Computed values

DFT (PBEsol) run on CuAu-type BiNa(110), film thickness 7.3 Å finished: electronic density of states near the Fermi level (within about 0.2 eV) = 0.915 states/eV per atom
optB88-vdW run on Al4Ga, (001)-cut slab, film thickness ~12 Å, {311}-oriented with respect to the parent cubic axes, Tl in place of the outermost Al finished: electronic density of states near the Fermi level (within about 0.2 eV) = 0.372 states/eV per atom
DFT (PBE) run on IrO2, (100) film, about 9 Å thick, with S for the outermost O finished: electronic density of states near the Fermi level (within about 0.2 eV) = 0.534 states/eV per atom
DFT (PBE) run on WHfC (space group P3m1) finished: electronic density of states near the Fermi level (within about 0.2 eV) = 0.357 states/eV per atom, average v_F = 2.226 10⁵ m/s
DFT (PBE) run on CsCl-type CuSc(110), film thickness 9.2 Å finished: electronic density of states near the Fermi level (within about 0.2 eV) = 0.990 states/eV per atom
DFT (PBEsol) run on SnPdCuAg (space group Pmn2_1) finished: electronic density of states near the Fermi level (within about 0.2 eV) = 0.365 states/eV per atom
PBE+D3(BJ) run on Ga2TeSe (space group Cm) finished: electronic density of states near the Fermi level (within about 0.2 eV) = 0.015 states/eV per atom
DFT (PBEsol) run on ZrTiN2(110) (space group P4/mmm), film thickness 4.4 Å finished: electronic density of states near the Fermi level (within about 0.2 eV) = 0.524 states/eV per atom